Calculated properties

compound  space group  case  theory  remark  result
amorphous Ga-Zn oxide (Ga:Zn = 5:1)  -  Ga atom (bonded to 4 O; to 5 O without the defect; 3.24 Å from the defect) at an O vacancy (charge +2; the missing O was bonded to 3 Ga and 1 Zn; nearest metals Zn at 2.3 Å, Ga at 2.4 Å, Ga at 2.5 Å, Ga at 2.6 Å and Ga at 3.2 Å)  LAK on r2SCAN geometries  such values missed their lab check; a learned potential made the glass; includes a lasting rearrangement of the glass; the sign means little, as η is near 1  quadrupole coupling C_Q of ⁷¹Ga 19.7 MHz
clean anatase-TiO2(101)  -  reaction ZrCl4 → ZrCl3* + Cl* (dissociative adsorption), simulation box cross-sectional area: 1.16 nm2  r2SCAN+rVV10  -  Zr-O distance at the transition state (a bond that the reaction forms) 1.93 Å; Cl-Ti distance at the transition state (a bond that the reaction forms) 2.31 Å; Zr-Cl distance at the transition state (a bond that the reaction breaks) 3.36 Å
ordered In0.125Al0.875N  Cm, no. 8  Au_In defect, atomically ordered alloy  r²SCAN  -  Bader charge of the Au atom (defect charge +2) 0.76 e; Bader charge of the Au atom (defect charge +1) 0.63 e; Bader charge of the Au atom (defect charge 0) 0.47 e; Bader charge of the Au atom (defect charge -1) 0.25 e; Bader charge of the Au atom (defect charge -2) -0.03 e
hydroxylated monoclinic ZrO2(-111), with 4.5 bridging OH per nm²  -  C atom (bonded to 4 C) of intact adsorbed dicobalt hexacarbonyl tert-butylacetylene, coverage 0.75 per nm²  HSE06 ΔSCF on r2SCAN+rVV10 geometries  its lab check passed, but had no case like this; at best metastable, as a reacted form is lower; less sure, as electrons probably drifted into a level that the hole pulls down  core-level C 1s binding energy (from the vacuum level of the adsorbate-free surface, calibrated to one measured line) 290.56 eV
NbC  Fm-3m  dissolved Ni, rich limits set by the pure elements or spontaneous vacancies, ignoring other compounds  r²SCAN  not checked against measurements; this route is in doubt  equilibrium activation energy of diffusion as an interstitial, from its most stable site (Nb-rich) 4.30 eV; equilibrium activation energy of diffusion as an interstitial, from its most stable site (C-rich) 4.24 eV
clean (0001) surface of β-Si3N4  -  C atom (bonded to 3 H and Si; one of 2 alike) of intact adsorbed SiMe2(NMe2)2, θ = 0.67 nm⁻²  r2SCAN ΔSCF on r2SCAN+rVV10 geometries  its lab check passed, but had no case like this; the surface is metastable, as it has a lower form; at best metastable, as a reacted form is lower  core-level C 1s binding energy (from the vacuum level of the adsorbate-free surface, calibrated to one measured line) 290.32 eV
TiB2  P6/mmm  Cr migration by the interstitial mechanism  r²SCAN  not checked against measurements  migration barrier (within the (001) plane) 0.65 eV; migration barrier (in all three dimensions) 2.18 eV
the reaction Ru(acac)2(CO)2* + O* → Ru(acac)2(CO)* + CO2* on Ru(0001) precovered with 5.0 O per nm²  -  1.59 nm² cell, acac: acetylacetonate  harmonic transition-state theory on rev-vdW-DF2  this method missed its lab check on clean surfaces' barriers; the barrier may be too low, as DFT didn't follow the whole path; DFT didn't follow the whole path; may be too fast, as any rise to the separated fragments isn't counted  log10 of the forward rate constant in s⁻¹ (200 °C, per site at unit coverages) -3.6; log10 of the forward rate constant in s⁻¹ (300 °C, per site at unit coverages) -0.7; log10 of the forward rate constant in s⁻¹ (400 °C, per site at unit coverages) 1.3
reaction TiCpCl3(g) + 2 (CH3)3CNH2(g) → TiN(s) + CpH(g) + CH3C(CH2)CH3(g) + CH3C(CH3)NH(g) + CH3(g) + 3 HCl(g)  -  -  optB88-vdW//rev-vdW-DF2  this method missed its lab check, putting depositions too far uphill  electronic reaction energy 5.55 eV; reaction free energy with each gas at 1 bar (200 °C) 2.03 eV; reaction free energy with each gas at 1 bar (300 °C) 1.43 eV; reaction free energy with each gas at 1 bar (400 °C) 0.84 eV
Ge/Ti-codoped Hf0.5Zr0.5O2 in the antipolar Pbca phase, 3.12 cation% Ge and 3.12 cation% Ti  -  cell and ions relaxed to zero stress, single Hf15Zr15GeTiO64 SQS cell  PBEsol  not checked against measurements  calculated band gap (counting any defect levels) 3.05 eV
nitrogen on the oxygen site near the interface of a-HfO2 on a-In3GaZn2O8  -  at a depth of 6.4 Å in amorphous In3GaZn2O8 from interface 1, with 1 Ga, 2 In and 1 Zn nearest neighbors  HSE06  one site in one model  net spin moment (charge state +2) 1 μB; length of the N atom's shortest bond, to O (charge state +2) 1.329 Å; intrinsic atomic orbital (IAO) charge of the N atom (charge state +2) -0.30 e; largest Hirshfeld spin of one atom, on N (charge state +2) 0.60 μB
α-cristobalite SiO2(101) surface with 4.9 single silanol groups per nm²  -  those unreacted O-H bonds that were held in place (6 per cell) around the step O-Hf(OMe)3* + H2O → O-Hf(OH)(OMe)2* + MeOH (earlier: Hf(OMe)4 monomer binds at O-H and loses OMe as MeOH), computational cell 1.6 nm² in area  finite-field PBEsol  not checked against measurements; each bond is taken as a local mode  summed infrared intensity of their stretches (before the step, field normal to the surface) 574 km/mol
an extra Ni atom in silicon-rich hydrogenated amorphous silicon nitride (SiN:H) with 13% H  -  charge 0, mean over cells' lowest sites  HSE06 on r2SCAN geometries  not checked against measurements; the glass is a bond-switching model; the glass settled further in some cells  solution energy (against a free Ni atom) -2.72 eV
indium zinc oxide (amorphous, 2 In per 1 Zn)  -  O atom (bonded to 1 In and 3 Zn; 3.06 Å from the defect) at an O vacancy holding two H (charge +2; as one H on metal and a hydroxyl; the missing O was bonded to 1 In and 2 Zn; nearest metals Zn at 1.7 Å, In at 2.1 Å, Zn at 2.5 Å, In at 3.4 Å and In at 3.5 Å)  HSE06 on r2SCAN geometries  such values missed their lab check; a learned potential made the glass  quadrupole coupling C_Q of ¹⁷O -1.53 MHz
non-crystalline In–Ga–Zn oxide with [In]:[Ga]:[Zn] = 1:2:1  -  O atom (bonded to 1 In and 3 Zn; 3.23 Å from the defect) at an O vacancy holding one H (charge +1; as H on metal; the missing O was bonded to 2 In, 1 Ga and 1 Zn; nearest metals Zn at 2.0 Å, In at 2.2 Å, In at 2.3 Å, Ga at 2.5 Å and In at 3.3 Å)  r²SCAN  such values missed their lab check; a learned potential made the glass; the sign means little, as η is near 1  quadrupole coupling C_Q of ¹⁷O -2.25 MHz; field-gradient asymmetry η 0.91
GaN  -  Cd_Ga–Cd_Ga, net spin moment: 2 μB for charge 0, 1 μB for charge -1  r²SCAN  this method missed its lab check  transition level above valence band (0/-1) 0.25 eV; transition level below conduction band (0/-1) 2.12 eV
ordered In0.25Al0.75As  P-43m, no. 215  Ge_Al defect, atomically ordered alloy  r²SCAN  this charge state isn't settled  distance from the Ge atom to its nearest neighbour, As (charge 0) 2.55 Å; displacement of the Ge atom from the lattice site (charge 0) 0.00 Å; distance from the Ge atom to its nearest neighbour, As (charge -1) 2.63 Å; displacement of the Ge atom from the lattice site (charge -1) 0.02 Å
amorphous indium tin zinc oxide (In:Sn:Zn = 4:1:1 in atomic ratio) with interstitial hydrogen  -  model 3 (150 atoms/cell)  DD-PBE0 + transition-state theory with r2SCAN prefactors  a learned potential made the glass; the activation energy is too high, to judge by measurements on In-Ga-Zn oxides  activation energy of the defect's diffusivity (charge +1, 100 to 400 °C) 1.23 eV; log10 of the diffusivity's Arrhenius prefactor in cm²/s (charge +1, 100 to 400 °C) -0.8
gallium zinc oxide (amorphous, 1 Ga per 2 Zn)  -  Zn atom (with a share of the trapped electrons; neighbours O at 1.96, 2.01 and 2.16 Å; nearest metal Ga at 2.61 Å; 1.9 Å from the defect) at an O vacancy holding one H (charge -1; as H on metal; the missing O was bonded to 1 Ga and 3 Zn; nearest metals Ga at 1.7 Å, Zn at 1.9 Å, Zn at 2.1 Å, Zn at 2.3 Å and Ga at 3.5 Å)  r2SCAN ΔSCF  not checked against measurements; a learned potential made the glass; metals trap two of the electrons, and in HSE06 such forms are almost never as stable as charge +1; without the cell's charged background, about 0.2 eV higher per unit of positive charge  core-level Zn 2p binding-energy shift (relative to its element's mean in the defect-free film) -0.12 eV
gaseous AsOBr3  -  name: tribromooxoarsenic  binary-encounter-Bethe (BEB) theory on Hartree-Fock orbitals with an ωB97M-V threshold  this method missed its lab check  peak total electron-impact ionization cross section 15.2 Å²
H_i in a-Ga-Zn-O (Ga:Zn = 1:1)  -  model 5 (162 atoms/cell)  HSE06  a learned potential made the glass; the activation energy is too high, to judge by measurements  long-range migration barrier from the deepest site (charge +1) 1.02 eV
clean germanium (111) surface with a 2×2 array of adatoms  -  reaction H2O(g) → OH* + H* (dissociative adsorption; OH goes to the Ge adatom and H to the Ge rest atom) at an adatom and the nearest rest atom (bare Ge and bare Ge), slab model with a 1.66 nm² lateral cell  transition-state theory on r2SCAN+rVV10  this method missed its lab check on barriers  log10 of the rate of crossing the barrier in s⁻¹ (from the gas at 1 Torr, per free site, 300 °C) 0.2; log10 of the rate of crossing the barrier in s⁻¹ (from the gas at 1 Torr, per free site, 400 °C) 0.5; log10 of the rate of crossing the barrier in s⁻¹ (from the gas at 1 Torr, per free site, 500 °C) 0.8; log10 of the rate constant of crossing the barrier in s⁻¹ (from the adsorbed state, 300 °C) 7.1; log10 of the rate constant of crossing the barrier in s⁻¹ (from the adsorbed state, 400 °C) 7.7; log10 of the rate constant of crossing the barrier in s⁻¹ (from the adsorbed state, 500 °C) 8.1
surface step H2* + F* → HF* + H* over Al/Ru-terminated RuAl(110)  -  -  harmonic transition-state theory on optB88-vdW//rev-vdW-DF2  the same calculation in rev-vdW-DF2 missed its lab check on barriers; DFT didn't follow the whole path; the saddle is mainly another motion than the bond's breaking  log10 of the forward rate constant in s⁻¹ (200 °C, per site at unit coverages) 1.2; log10 of the forward rate constant in s⁻¹ (300 °C, per site at unit coverages) 3.3; log10 of the forward rate constant in s⁻¹ (400 °C, per site at unit coverages) 4.7; log10 of the backward rate constant in s⁻¹ (300 °C, per site at unit coverages) 10.1
baddeleyite-type HfO2  -  Ti_Hf–O_i, charge +1, spin 1/2, about C1 symmetry, nucleus: O with 3 Hf at 2.06 to 2.12 Å and 1 O at 2.22 Å, 2.22 Å from the atom with the most spin  r2SCAN on HSE06 geometries  -  quadrupole coupling eQVzz/h of ¹⁷O -1.79 MHz; net spin on the atom (in its Voronoi cell) 0.175 electrons